Simulation summary

GaAs, silicon–vacancy complex (Si_Ga–Va_As), charge +1, spin 1/2, about Cs symmetry, nucleus: As with 1 Si at 2.39 Å and 3 Ga at 2.48 to 2.49 Å, 2.39 Å from the atom with the most spin, mean of 2 alike by DD-PBE0 on HSE06 geometries (remark: this charge is never the stable one; the isotropic part lacks core polarization) => ⁷⁵As isotropic hfcc 39.8 MHz, axial hyperfine interaction parameter b for ⁷⁵As (where A∥ = a + 2b) 18.4 MHz